Calculated properties

Compound, Symmetry, Case, Theory, Result
intermetallic Sc3Hf2ZrIr6, C2/m, -, GGA-PBEsol, DOS within ~0.4 eV of E_F 0.545 states/eV per atom; polycrystalline shear modulus in the Voigt-Reuss-Hill approximation 76.91 GPa; VRH-averaged elastic modulus E 204.6 GPa; maximum zone-centre vibrational frequency of the computational cell 274.3 cm-1; enthalpy of mixing ΔH_mix from the Cmmm end members ScHfIr2 and ScZrIr2 0.475 meV per atom; Poisson's ratio ν_H in the Hill approximation 0.330
B2 ScZn, Pm-3m, -, DFT-LDA, DOS within ~0.4 eV of E_F 0.891 states/eV per atom
Nb2AlC, Cm, -, BEEF-vdW, DOS within ~0.4 eV of E_F 0.361 states/eV per atom
Mg2ScWS3O3, P1, -, GGA-PBEsol, DOS within ~0.4 eV of E_F 0.281 states/eV per atom; polycrystalline shear modulus in the Voigt-Reuss-Hill approximation 35.97 GPa; VRH-averaged elastic modulus E 95.77 GPa; maximum zone-centre vibrational frequency of the computational cell 885.8 cm-1; enthalpy of mixing ΔH_mix from the R3 end members Mg2ScWO6 and Mg2ScWS6 83.66 meV per atom; Poisson's ratio ν_H in the Hill approximation 0.331
ordered Pd2Si0.5Ge0.5, Imma, -, DFT-LDA, DOS within ~0.4 eV of E_F 0.205 states/eV per atom
intermetallic RuRhAu2, F222, -, r2SCAN meta-GGA, DOS within ~0.4 eV of E_F 1.272 states/eV per atom; maximum zone-centre vibrational frequency of the computational cell 200.2 cm-1; enthalpy of mixing ΔH_mix from the I41/amd end members RhAu and RuAu 44.34 meV per atom
intermetallic IrRhPt10, C2/m, "+4.5% equibiaxial strain in (001), other strain components zero", HSE06 hybrid DFT, DOS within ~0.4 eV of E_F 1.216 states/eV per atom; E_strain 96.39 meV per atom; mean in-plane stress σ_∥ (positive = tensile) 20.27 GPa
intermetallic Ir4PdAuZn6, I4/mmm, -, GGA-PBEsol, DOS within ~0.4 eV of E_F 0.495 states/eV per atom; polycrystalline shear modulus in the Voigt-Reuss-Hill approximation 77.58 GPa; VRH-averaged elastic modulus E 206.7 GPa; maximum zone-centre vibrational frequency of the computational cell 239.6 cm-1; Poisson's ratio ν_H in the Hill approximation 0.332; polycrystalline longitudinal elastic wave velocity v_l 4.566 km/s